Relaxed structures from a DFT study of C on Hf's site near the interface of monoclinic HfO2(001) on amorphous SiO2

They can include metastable forms and reference structures, such as a clean host or a free molecule. Learned potentials proposed many of the starting structures, and made any amorphous part.

A periodic cell (CHf49O178Si39, charge -3, net moment 1 μB), relaxed in r2SCAN:
267
Lattice="11.4649 0 0 0.1224 11.5557 0 0 0 26.6217" pbc="T T T"
O 10.568 1.872 0.095
O 1.08 6.703 0.119
O 2.887 8.781 0.083
O 7.947 8.883 0.075
O 3.545 11.371 0.099
O 0.557 4.079 0.161
C 4.957 6.845 0.252
O 6.269 4.256 0.365
O 9.647 5.314 0.445
O 2.789 2.318 0.533
O 0.558 9.263 0.573
O 7.465 0.2 0.684
Hf 5.663 11.385 0.747
Hf 9.962 9.006 0.958
Hf 0.813 2.233 1.295
Hf 7.892 4.457 1.289
Hf 9.152 0.762 1.41
Hf 4.776 3.249 1.478
Hf 6.662 7.863 1.491
Hf 0.199 5.638 1.601
Hf 2.408 10.05 1.567
O 1.203 0.316 1.799
O 8.331 2.624 1.832
O 3.613 4.766 1.843
O 5.804 9.61 1.803
O 10.567 7.346 1.974
O 5.528 1.42 2.408
O 7.678 6.169 2.383
O 10.097 10.644 2.399
O 0.898 3.754 2.608
O 3.178 8.506 2.731
O 8.487 8.631 2.664
O 3.944 10.988 2.725
O 10.799 1.731 2.755
O 6.33 3.982 2.868
O 1.55 6.254 2.943
O 10.228 5.082 3.171
O 8.166 0.53 3.314
O 3.549 2.771 3.289
O 1.135 9.732 3.281
O 5.809 7.509 3.383
Hf 2.679 4.622 3.602
Hf 7.14 2.239 3.711
Hf 9.438 6.965 3.666
Hf 4.792 9.282 3.716
Hf 0.319 11.532 3.665
Hf 3.98 0.997 4.049
Hf 1.76 7.935 4.13
Hf 8.628 10.245 4.074
Hf 10.855 3.365 4.16
Hf 6.273 5.679 4.152
O 1.927 0.745 4.432
O 6.623 10.02 4.436
O 8.848 3.019 4.518
O 4.316 5.343 4.543
O 11.154 7.573 4.545
O 5.862 1.275 5.069
O 1.291 3.62 5.138
O 8.179 5.912 5.079
O 10.507 10.534 5.057
O 3.659 8.208 5.219
O 4.338 10.684 5.346
O 11.127 1.456 5.35
O 6.582 3.746 5.407
O 8.894 8.377 5.358
O 2.048 6.102 5.47
O 1.336 8.971 5.931
O 8.252 11.256 5.945
O 3.589 1.994 5.954
O 10.474 4.402 5.954
O 5.938 6.602 6.034
Hf 1.575 1.735 6.28
Hf 8.457 4.027 6.339
Hf 10.82 8.611 6.318
Hf 6.253 10.941 6.285
Hf 3.9 6.344 6.392
Hf 9.871 0.406 6.703
Hf 5.305 2.73 6.732
Hf 3.089 9.632 6.749
Hf 0.772 5.055 6.769
Hf 7.673 7.333 6.771
O 8.933 2.212 7.128
O 6.687 9.107 7.1
O 2.115 11.427 7.056
O 4.353 4.514 7.161
O 11.29 6.851 7.224
O 6.192 1.025 7.677
O 1.644 3.346 7.734
O 10.859 10.267 7.654
O 8.557 5.644 7.758
O 3.981 7.942 7.805
O 4.759 10.504 7.941
O 0.085 1.286 7.957
O 7 3.613 7.995
O 9.325 8.189 8.026
O 2.427 5.908 8.065
O 1.98 9.283 8.523
O 8.827 0.084 8.551
O 4.274 2.425 8.577
O 11.151 4.714 8.63
O 6.641 7.035 8.673
Hf 7.883 1.861 8.944
Hf 5.651 8.796 8.941
Hf 1.067 11.105 8.869
Hf 3.308 4.198 8.979
Hf 10.214 6.504 9.056
Hf 4.702 0.586 9.293
Hf 9.373 9.82 9.35
Hf 0.157 2.896 9.369
Hf 7.099 5.197 9.416
Hf 2.479 7.541 9.454
O 2.693 0.221 9.681
O 7.385 9.524 9.725
O 9.627 2.516 9.797
O 5.056 4.938 9.839
O 0.505 7.109 9.922
O 11.251 10.105 10.221
O 6.575 0.773 10.256
O 2.031 3.143 10.323
O 8.94 5.421 10.425
O 4.402 7.722 10.414
O 7.216 3.392 10.513
O 5.127 10.203 10.528
O 0.44 0.978 10.555
O 2.782 5.584 10.653
O 9.672 7.929 10.726
O 4.33 1.567 11.099
O 2.092 8.836 11.123
O 8.965 10.933 11.152
O 11.244 3.821 11.274
Hf 2.326 1.18 11.517
O 6.68 6.119 11.527
Hf 9.138 3.527 11.569
Hf 4.692 5.893 11.616
Hf 7.057 10.43 11.608
Hf 0.098 8.252 11.699
Hf 6.202 2.161 11.794
Hf 10.739 11.524 11.839
Hf 3.839 9.444 11.903
Hf 1.533 4.54 12.023
Hf 8.409 6.976 12.315
O 7.534 8.724 12.365
O 3.021 11.123 12.389
O 5.013 3.834 12.476
O 1.43 6.89 12.595
O 11.009 9.833 12.743
O 9.658 1.614 12.878
O 2.54 2.85 12.86
O 7.223 0.591 12.953
O 3.987 7.715 13.035
O 9.317 4.902 13.077
O 5.458 10.456 13.111
O 0.687 0.64 13.165
O 7.568 3.045 13.152
O 10.454 7.05 13.156
O 3.265 5.38 13.27
Si 4.016 3.058 13.511
O 4.781 1.556 13.638
Si 2.697 6.867 13.585
Si 8.244 1.666 13.677
O 0.464 4.759 13.663
Si 10.56 5.551 13.891
Si 5.035 0.009 14.245
O 8.013 6.895 14.334
O 1.597 9.793 14.279
Si 0.819 11.256 14.46
O 3.911 3.518 15.022
O 2.294 7.363 15.089
O 3.934 10.971 15.1
O 10.79 10.998 15.103
O 8.195 1.64 15.318
O 6.106 0.216 15.439
O 10.397 5.407 15.513
Si 1.591 8.754 15.53
O 8.936 9.08 15.531
O 1.522 0.384 15.711
Si 8.163 7.643 15.721
O 11.501 8.584 15.922
Si 10.332 9.72 15.993
Si 6.872 1.366 16.25
Si 2.888 11.076 16.299
O 6.717 7.914 16.389
O 5.972 2.72 16.473
Si 4.576 3.563 16.467
O 2.398 9.564 16.702
O 4.732 5.138 16.8
Si 10.182 5.846 17.036
O 8.921 6.849 16.959
O 3.464 2.939 17.459
O 10.207 10.212 17.518
O 3.394 0.276 17.577
O 11.478 6.623 17.629
O 4.5 7.718 17.59
O 7.196 0.776 17.728
Si 6.004 8.342 17.75
Si 4.103 6.166 17.885
O 6.221 9.931 17.901
O 2.512 6.024 18.026
O 9.984 4.619 18.129
Si 3.039 1.664 18.337
O 1.463 1.671 18.67
Si 6.997 11.085 18.734
Si 1.123 6.371 18.762
Si 10.033 10.521 19.075
O 6.535 7.717 19.165
O 4.798 5.726 19.276
O 10.705 0.328 19.417
O 8.431 10.634 19.37
Si 10.658 4.333 19.604
O 3.942 1.751 19.657
O 0.609 5.128 19.667
O 1.301 7.675 19.684
Si 0.345 1.427 19.821
O 10.968 2.792 19.945
O 5.96 11.447 19.92
Si 6 6.472 20.047
O 10.725 9.352 19.964
O 7.236 5.47 20.253
Si 0.712 8.897 20.546
O 1.803 10.109 20.457
Si 4.789 0.849 20.688
O 9.692 4.839 20.793
O 1.142 0.981 21.181
O 3.654 0.026 21.535
O 5.742 1.846 21.509
Si 8.254 5.092 21.455
O 5.351 6.888 21.482
Si 2.179 11.232 21.588
O 7.641 3.721 22.117
O 5.058 4.291 22.094
O 0.563 8.48 22.101
Si 6.152 3.117 22.404
O 8.353 6.361 22.469
Si 5.04 5.821 22.664
O 1.748 10.604 23.026
O 3.712 6.118 23.498
Si 0.773 9.335 23.477
O 6.209 5.878 23.751
O 6.072 2.546 23.915
Si 7.554 6.742 23.862
O 10.806 9.89 23.948
O 7.284 8.306 24.116
O 10.226 0.801 24.329
O 0.126 3.034 24.46
O 8.329 10.555 24.509
O 3.577 1.582 24.641
O 1.349 8.408 24.643
O 10.879 5.5 24.749
O 1.982 4.931 24.779
Si 9.866 10.868 24.818
Si 3.504 5.37 24.94
Si 4.892 2.502 25.009
O 4.35 4.019 25.129
O 8.338 6.043 25.064
Si 11.234 1.663 25.223
Si 0.531 4.436 25.199
Si 7.328 9.499 25.268
O 1.201 0.97 25.654
Si 9.799 6.237 25.712
O 5.978 10.26 25.674
O 10.133 7.771 25.941
Si 2.81 1.121 26.014
O 3.932 6.319 26.204
O 5.985 7.153 26.205
Si 1.451 8.204 26.279
O 5.318 1.869 26.432
O 10.028 10.822 26.427

A periodic cell (CHf49O178Si39, charge -1, net moment 1 μB), relaxed in r2SCAN:
267
Lattice="11.4649 0 0 0.1224 11.5557 0 0 0 26.6217" pbc="T T T"
O 1.034 6.59 0.031
O 10.517 1.799 0.088
O 0.505 4.017 0.093
C 3.893 7.215 0.096
O 3.042 8.364 0.077
O 7.917 8.816 0.088
O 3.461 11.246 0.065
O 6.212 4.256 0.335
O 5.148 7.426 0.427
O 2.769 2.226 0.544
O 9.633 5.3 0.5
O 0.74 9.204 0.501
O 7.481 0.217 0.616
Hf 5.69 11.435 0.736
Hf 9.976 8.977 0.961
Hf 0.79 2.202 1.249
Hf 7.827 4.461 1.273
Hf 9.142 0.759 1.411
Hf 4.739 3.263 1.442
Hf 0.177 5.576 1.58
Hf 6.686 7.951 1.569
Hf 2.403 10.05 1.606
O 1.194 0.275 1.799
O 8.313 2.63 1.824
O 3.579 4.788 1.788
O 5.887 9.737 1.905
O 10.616 7.342 1.97
O 5.519 1.422 2.391
O 7.663 6.18 2.383
O 10.111 10.638 2.385
O 0.897 3.735 2.564
O 10.8 1.717 2.743
O 3.202 8.505 2.702
O 8.533 8.633 2.665
O 3.891 10.998 2.748
O 6.316 3.991 2.851
O 1.542 6.255 2.905
O 10.248 5.08 3.178
O 8.144 0.517 3.292
O 3.56 2.798 3.274
O 1.149 9.727 3.266
O 5.792 7.532 3.384
Hf 2.677 4.634 3.576
Hf 7.14 2.249 3.696
Hf 9.467 6.955 3.667
Hf 4.797 9.327 3.74
Hf 0.32 11.539 3.666
Hf 3.981 1.028 4.045
Hf 10.863 3.356 4.15
Hf 6.281 5.684 4.148
Hf 1.77 7.916 4.122
Hf 8.639 10.252 4.081
O 1.93 0.757 4.423
O 8.854 3.008 4.514
O 4.318 5.356 4.521
O 11.174 7.566 4.546
O 6.642 9.98 4.481
O 10.516 10.534 5.048
O 5.868 1.283 5.061
O 1.296 3.626 5.115
O 8.192 5.914 5.072
O 3.662 8.22 5.208
O 11.135 1.456 5.342
O 6.591 3.76 5.401
O 8.915 8.372 5.36
O 4.354 10.701 5.353
O 2.056 6.107 5.454
O 3.594 2.014 5.94
O 10.483 4.403 5.94
O 1.346 8.974 5.916
O 8.264 11.281 5.928
O 5.949 6.614 6.025
Hf 1.584 1.737 6.275
Hf 8.472 4.04 6.327
Hf 10.837 8.607 6.322
Hf 6.27 10.94 6.294
Hf 3.912 6.346 6.383
Hf 9.889 0.4 6.695
Hf 5.311 2.735 6.724
Hf 3.094 9.633 6.747
Hf 0.783 5.048 6.759
Hf 7.688 7.333 6.77
O 2.127 11.432 7.05
O 8.964 2.226 7.136
O 6.715 9.11 7.123
O 4.378 4.525 7.168
O 11.308 6.846 7.227
O 10.871 10.268 7.644
O 6.207 1.033 7.674
O 1.655 3.345 7.724
O 8.565 5.646 7.753
O 3.995 7.942 7.799
O 4.774 10.505 7.941
O 0.092 1.286 7.952
O 7.017 3.614 8.006
O 9.343 8.183 8.03
O 2.439 5.902 8.061
O 8.816 0.067 8.524
O 1.99 9.281 8.515
O 4.281 2.419 8.566
O 11.14 4.69 8.614
O 6.65 7.012 8.683
Hf 7.908 1.859 8.901
Hf 5.664 8.791 8.944
Hf 1.081 11.104 8.867
Hf 3.319 4.196 8.98
Hf 10.234 6.5 9.049
Hf 4.705 0.581 9.286
Hf 9.378 9.818 9.347
Hf 0.16 2.885 9.364
Hf 7.097 5.19 9.424
Hf 2.494 7.54 9.453
O 2.705 0.23 9.678
O 7.393 9.511 9.741
O 9.635 2.424 9.877
O 5.095 4.877 9.88
O 0.524 7.089 9.923
O 11.254 10.107 10.207
O 6.591 0.819 10.263
O 2.019 3.156 10.315
O 8.957 5.367 10.398
O 4.428 7.715 10.413
O 0.457 0.975 10.547
O 7.328 3.277 10.541
O 5.136 10.214 10.522
O 2.825 5.584 10.652
O 9.684 7.901 10.736
O 4.318 1.597 11.087
O 2.108 8.834 11.116
O 8.967 10.944 11.141
O 11.251 3.867 11.261
Hf 2.312 1.189 11.526
O 6.715 6.108 11.539
Hf 9.213 3.62 11.583
Hf 4.712 5.909 11.635
Hf 7.061 10.442 11.604
Hf 0.113 8.242 11.705
Hf 6.132 2.179 11.796
Hf 10.75 11.519 11.827
Hf 3.849 9.453 11.905
Hf 1.556 4.572 12.033
Hf 8.418 7.018 12.369
O 7.539 8.75 12.393
O 3.031 11.134 12.376
O 5.006 3.831 12.506
O 1.462 6.875 12.583
O 11.011 9.825 12.722
O 9.644 1.639 12.802
O 7.209 0.653 12.89
O 2.534 2.868 12.853
O 4.007 7.714 13.026
O 0.694 0.651 13.149
O 7.609 3.061 13.054
O 9.357 4.923 13.098
O 5.466 10.482 13.099
O 10.487 7.061 13.178
O 3.289 5.385 13.285
Si 3.991 3.07 13.547
O 4.773 1.567 13.626
Si 8.253 1.693 13.645
Si 2.716 6.876 13.598
O 0.484 4.769 13.668
Si 10.594 5.574 13.938
Si 5.035 0.019 14.25
O 1.607 9.817 14.275
O 8.085 6.919 14.366
Si 0.841 11.285 14.464
O 3.863 3.482 15.063
O 2.301 7.392 15.085
O 3.945 10.987 15.107
O 10.802 11.029 15.075
O 8.208 1.667 15.274
O 6.141 0.23 15.402
O 10.413 5.386 15.545
Si 1.602 8.786 15.539
O 8.949 9.13 15.556
O 1.543 0.416 15.708
Si 8.228 7.67 15.762
O 11.511 8.62 15.928
Si 10.354 9.769 16.002
Si 6.895 1.379 16.232
Si 2.905 11.11 16.318
O 6.002 2.737 16.425
O 6.766 7.865 16.407
Si 4.605 3.578 16.477
O 4.771 5.164 16.739
O 2.413 9.595 16.705
O 9.033 6.912 16.985
Si 10.257 5.864 17.076
O 3.551 2.976 17.534
O 10.264 10.295 17.514
O 3.427 0.317 17.58
O 0.152 6.585 17.581
O 4.569 7.718 17.64
O 7.219 0.786 17.704
Si 6.081 8.327 17.775
Si 4.202 6.152 17.896
O 6.32 9.914 17.875
O 2.623 5.989 18.1
O 10.023 4.692 18.221
Si 3.105 1.691 18.387
O 1.529 1.713 18.715
Si 7.052 11.087 18.718
Si 1.214 6.377 18.771
Si 10.091 10.575 19.08
O 4.983 5.654 19.22
O 6.647 7.702 19.176
O 10.766 0.373 19.447
O 8.49 10.683 19.369
O 1.372 7.727 19.626
O 4.015 1.738 19.705
Si 10.719 4.387 19.687
O 0.664 5.191 19.724
Si 0.405 1.471 19.861
O 10.779 9.384 19.946
O 5.986 11.4 19.89
O 11.033 2.838 19.991
Si 6.132 6.434 20.037
O 7.376 5.46 20.312
Si 0.77 8.922 20.509
O 1.849 10.143 20.454
Si 4.854 0.799 20.709
O 9.793 4.867 20.927
O 1.203 1.009 21.218
O 5.426 6.831 21.453
O 3.708 0.002 21.566
O 5.862 1.72 21.56
Si 8.327 5.042 21.553
Si 2.226 11.247 21.599
O 5.204 4.206 21.941
O 0.629 8.466 22.06
O 7.738 3.636 22.171
Si 6.235 3.038 22.395
Si 5.027 5.703 22.546
O 8.302 6.253 22.652
O 1.769 10.604 23.032
O 3.554 5.801 23.143
Si 0.82 9.312 23.433
O 6.027 5.83 23.808
O 6.012 2.587 23.937
O 10.838 9.785 23.945
Si 7.4 6.646 23.964
O 7.075 8.201 24.227
O 10.174 0.682 24.319
O 11.4 2.956 24.418
O 8.331 10.394 24.493
O 3.536 1.507 24.635
O 1.762 4.842 24.553
O 1.446 8.393 24.603
Si 3.289 5.278 24.665
O 10.677 5.423 24.736
Si 9.864 10.738 24.798
Si 4.8 2.505 24.988
O 4.153 3.989 25.128
Si 0.362 4.361 25.123
Si 11.152 1.582 25.202
O 8.149 6.058 25.267
Si 7.272 9.44 25.288
O 3.695 6.557 25.549
O 1.149 0.962 25.654
O 5.961 10.254 25.711
Si 9.693 6.208 25.753
Si 2.767 1.043 26.001
O 10.119 7.734 25.951
Si 1.447 8.056 26.192
O 5.251 1.869 26.415
O 10.049 10.712 26.41

A periodic cell (CHf49O178Si39), relaxed in r2SCAN:
267
Lattice="11.4649 0 0 0.1224 11.5557 0 0 0 26.6217" pbc="T T T"
O 1.05 6.565 0.022
O 10.528 1.786 0.088
O 0.508 4.016 0.087
O 7.928 8.797 0.085
O 3.448 11.216 0.076
O 6.196 4.27 0.325
O 5.159 7.41 0.326
O 2.774 2.212 0.524
O 9.641 5.31 0.506
O 0.83 9.188 0.494
O 7.497 0.181 0.633
Hf 5.703 11.444 0.756
Hf 9.976 8.983 0.97
Hf 0.793 2.216 1.248
Hf 7.819 4.458 1.261
Hf 9.152 0.762 1.423
Hf 4.735 3.265 1.443
Hf 0.172 5.571 1.592
Hf 6.759 7.97 1.633
Hf 2.388 10.111 1.649
O 1.191 0.297 1.818
O 8.309 2.629 1.804
O 3.59 4.805 1.786
O 5.886 9.717 1.897
O 10.623 7.356 1.976
O 5.526 1.423 2.389
O 7.673 6.175 2.385
O 10.113 10.627 2.391
O 0.896 3.743 2.561
O 10.797 1.725 2.743
O 3.193 8.517 2.656
O 8.512 8.631 2.656
O 6.32 3.99 2.84
O 3.911 11.009 2.755
O 1.549 6.261 2.893
O 10.261 5.091 3.185
O 8.157 0.527 3.298
O 3.557 2.804 3.26
O 5.77 7.517 3.349
O 1.154 9.753 3.291
Hf 2.677 4.642 3.588
Hf 0.188 0.009 3.697
Hf 7.144 2.255 3.702
Hf 9.483 6.95 3.689
Hf 4.788 9.331 3.743
Hf 3.983 1.043 4.06
Hf 1.77 7.923 4.12
Hf 8.636 10.265 4.105
Hf 10.866 3.359 4.163
Hf 6.285 5.669 4.159
O 1.932 0.767 4.425
O 8.855 3.02 4.508
O 4.324 5.351 4.519
O 11.184 7.567 4.547
O 6.637 9.973 4.472
O 5.872 1.293 5.059
O 1.302 3.634 5.111
O 8.198 5.92 5.07
O 10.515 10.547 5.057
O 3.657 8.228 5.184
O 11.136 1.466 5.345
O 6.594 3.773 5.395
O 2.063 6.11 5.44
O 8.923 8.378 5.351
O 4.355 10.707 5.35
O 3.597 2.024 5.939
O 10.486 4.406 5.941
O 1.348 8.971 5.916
O 8.259 11.283 5.925
O 5.948 6.628 6.008
Hf 1.588 1.743 6.29
Hf 8.475 4.043 6.338
Hf 10.84 8.61 6.335
Hf 6.262 10.942 6.304
Hf 3.913 6.35 6.386
Hf 9.887 0.405 6.713
Hf 5.316 2.744 6.735
Hf 0.787 5.056 6.766
Hf 7.688 7.34 6.777
Hf 3.09 9.64 6.751
O 2.128 11.438 7.048
O 8.961 2.229 7.132
O 6.717 9.117 7.118
O 4.383 4.535 7.166
O 11.31 6.849 7.224
O 10.871 10.269 7.646
O 6.204 1.034 7.67
O 1.657 3.348 7.722
O 8.563 5.649 7.748
O 3.993 7.947 7.785
O 4.772 10.508 7.938
O 0.09 1.288 7.952
O 7.016 3.616 8.003
O 9.343 8.185 8.025
O 2.438 5.906 8.053
O 8.814 0.069 8.522
O 1.991 9.288 8.513
O 4.282 2.427 8.564
O 11.143 4.695 8.61
O 6.648 7.016 8.672
Hf 7.906 1.863 8.91
Hf 5.66 8.796 8.949
Hf 1.081 11.109 8.877
Hf 3.319 4.203 8.987
Hf 10.232 6.503 9.056
Hf 4.7 0.586 9.293
Hf 0.158 2.89 9.372
Hf 7.095 5.196 9.432
Hf 9.375 9.818 9.357
Hf 2.49 7.546 9.459
O 2.702 0.239 9.676
O 7.388 9.514 9.739
O 9.633 2.428 9.873
O 5.093 4.882 9.877
O 0.522 7.093 9.92
O 11.253 10.115 10.206
O 6.588 0.827 10.261
O 2.02 3.165 10.315
O 8.96 5.368 10.389
O 4.428 7.722 10.404
O 0.455 0.982 10.548
O 7.327 3.283 10.541
O 5.132 10.222 10.519
O 2.826 5.593 10.647
O 9.682 7.909 10.729
O 4.315 1.601 11.088
O 2.106 8.836 11.112
O 8.963 10.949 11.138
O 11.248 3.868 11.26
Hf 2.308 1.198 11.535
O 6.716 6.113 11.528
Hf 9.21 3.622 11.589
Hf 4.709 5.913 11.638
Hf 7.057 10.45 11.608
Hf 0.109 8.246 11.709
Hf 6.128 2.185 11.8
Hf 10.747 11.526 11.831
Hf 3.848 9.459 11.907
Hf 1.553 4.58 12.038
Hf 8.411 7.026 12.379
O 7.532 8.757 12.39
O 3.023 11.137 12.371
O 5.004 3.84 12.498
O 1.458 6.875 12.577
O 11.001 9.829 12.718
O 9.639 1.649 12.798
O 7.208 0.659 12.887
O 2.534 2.877 12.859
O 4.005 7.712 13.017
O 0.691 0.654 13.15
O 7.606 3.066 13.055
O 9.35 4.934 13.092
O 5.458 10.493 13.094
O 10.481 7.069 13.177
O 3.284 5.388 13.28
O 4.771 1.579 13.629
Si 8.25 1.698 13.648
Si 3.993 3.084 13.551
Si 2.712 6.88 13.596
O 0.475 4.774 13.666
Si 10.586 5.58 13.939
Si 5.031 0.027 14.252
O 1.6 9.818 14.27
O 8.072 6.928 14.367
Si 0.834 11.286 14.467
O 3.888 3.52 15.061
O 2.295 7.393 15.079
O 3.937 10.995 15.103
O 10.792 11.029 15.067
O 8.206 1.669 15.274
O 6.142 0.228 15.4
O 10.4 5.389 15.542
Si 1.594 8.786 15.535
O 8.939 9.132 15.565
O 1.535 0.413 15.711
Si 8.214 7.674 15.768
O 11.503 8.621 15.923
Si 10.347 9.772 16.002
Si 6.896 1.373 16.235
Si 2.898 11.106 16.317
O 5.998 2.725 16.438
O 6.751 7.869 16.411
Si 4.609 3.576 16.489
O 2.409 9.59 16.7
O 4.795 5.151 16.791
O 9.014 6.906 16.988
Si 10.241 5.862 17.075
O 3.527 2.965 17.514
O 10.268 10.306 17.512
O 3.416 0.306 17.583
O 0.133 6.589 17.581
O 4.553 7.713 17.647
O 7.227 0.775 17.702
Si 6.062 8.328 17.778
Si 4.186 6.149 17.916
O 6.296 9.914 17.883
O 2.604 5.973 18.08
O 10.012 4.687 18.217
Si 3.084 1.685 18.375
O 1.51 1.703 18.71
Si 7.047 11.081 18.717
Si 1.203 6.372 18.759
Si 10.083 10.571 19.078
O 6.63 7.705 19.183
O 4.927 5.684 19.279
O 8.481 10.662 19.367
O 10.745 0.37 19.465
O 1.381 7.724 19.611
O 3.994 1.742 19.694
Si 10.71 4.385 19.682
O 0.652 5.195 19.724
Si 0.39 1.468 19.861
O 10.778 9.376 19.938
O 5.988 11.412 19.893
O 11.026 2.84 19.999
Si 6.112 6.449 20.054
O 7.347 5.459 20.319
O 1.848 10.142 20.446
Si 0.772 8.917 20.488
Si 4.842 0.807 20.692
O 9.779 4.871 20.92
O 1.195 1.006 21.218
O 5.834 1.75 21.539
Si 8.316 5.044 21.544
O 5.449 6.849 21.496
O 3.705 0.006 21.56
Si 2.224 11.248 21.585
O 5.179 4.222 22.027
O 0.637 8.453 22.043
O 7.725 3.645 22.174
Si 6.231 3.037 22.402
Si 5.048 5.734 22.591
O 8.293 6.251 22.654
O 1.776 10.594 23.024
O 3.579 5.896 23.22
Si 0.833 9.3 23.406
O 6.048 2.527 23.935
O 6.029 5.86 23.869
Si 7.417 6.662 23.97
O 10.856 9.753 23.952
O 7.078 8.217 24.228
O 10.188 0.659 24.313
O 11.384 2.942 24.418
O 1.748 4.808 24.521
O 8.346 10.398 24.508
O 3.564 1.426 24.632
Si 3.277 5.18 24.634
O 1.479 8.37 24.578
O 10.682 5.426 24.736
Si 9.887 10.718 24.796
Si 4.827 2.427 24.966
O 4.15 3.906 25.047
Si 0.345 4.343 25.117
Si 11.155 1.563 25.199
O 8.169 6.095 25.28
Si 7.283 9.449 25.29
O 1.154 0.944 25.642
O 5.963 10.24 25.728
Si 9.713 6.221 25.761
O 3.666 6.282 25.788
Si 2.766 1.012 25.996
O 10.173 7.741 25.958
Si 1.416 8.022 26.155
O 5.268 1.848 26.419
O 10.087 10.69 26.409
C 4.017 7.311 26.463
O 3.115 8.246 26.596
